Computed values

## an O vacancy with 2 N in place of 2 O beside it near the interface of amorphous SiO2 on amorphous InGaZnO4, 1.3 Å into the amorphous InGaZnO4 from interface 1
r2SCAN results
remark: one site in one model; shallow levels aren't counted; the defect moves or rebonds away from this site; a nearby site is lower; a lower state of another sort isn't counted; includes a wider rearrangement of the stack
stable charge state at the VBM of amorphous InGaZnO4: 4 e
most stable charge state when EF lies at the CBM of a-InGaZnO4: 0.00 e

## V_O+NH near the interface of amorphous Al2O3 on amorphous InGaZnO4, 2.4 Å into the amorphous InGaZnO4 from interface 1
HISS results
remark: one site in one model; shallow levels aren't counted
stable charge state at the VBM of amorphous InGaZnO4: 2 e
most stable charge state when EF lies at the CBM of a-InGaZnO4: 0.00 e